Compound & Symmetry & Functional & Remark & Calculated bandgap [eV] \\
\hline
Mg14 O16 V1 Zn1 & Pmmm & HSE06 & - & 2.89 \\
Ba1 O6 Rh1 Sr2 & P2$_{1}$/c & HSE06 & - & 1.51 \\
I6 Na3 Y1 & C2 & HSE06 & - & 4.24 \\
Ba3 Mg1 Nb2 O9 & P-3m1 & HSE06 & - & 4.27 \\
laurionite-type Ba(OH)Cl & - & HSE06 & - & 6.60 \\
Si1 Te8 V4 & F-43m & HSE06 & - & 0.00 \\
Am1 Br1 F1 & P4/nmm & HSE06 & - & 2.46 \\
Cu1 Rb1 S4 Y2 & Cmcm & HSE06 & - & 1.98 \\
Ni6 Sn1 Zr1 & P4/mmm & HSE06 & - & 0.00 \\
Cs1 Cu1 F6 Fe1 & P1 & HSE06 & - & 4.02 \\
Ag1 Nb1 O6 U1 & P-31c & HSE06 & - & 2.87 \\
RbEuZnSe3 & Cmcm & HSE06 & - & 0.46 \\
Li1 Nd3 S7 Si1 & P6$_{3}$ & HSE06 & 4f levels left out & 2.75 \\
C15H17AuBrN5 & P-1 & r²SCAN+rVV10 & - & 3.07 \\
Cs2 S4 Ti1 Zn1 & Fddd & r²SCAN+rVV10 & - & 2.67 \\
CaFeGe & P4/nmm & HSE06 & - & 0.44 \\
B6 Cr2 Mg1 & Immm & r²SCAN & - & 0.00 \\
Mo1 Na5 O5 & C2/m & HSE06 & - & 1.95 \\
Cs1 Sc1 Se3 Zn1 & Cmcm & HSE06 & - & 2.59 \\
Ga2Ge2O7 & P21/c & HSE06 & - & 4.55 \\
P6 Pr1 Si2 & Cmc2$_{1}$ & HSE06 & 4f levels left out & 1.42 \\
Br1 Cs1 F2 Tl2 & P2$_{1}$/m & HSE06 & - & 4.05 \\
C$_{18}$H$_{16}$N$_{2}$O$_{6}$ & P-1 & HSE06 & - & 3.27 \\
C23H16S & P-1 & HSE06 & - & 3.04 \\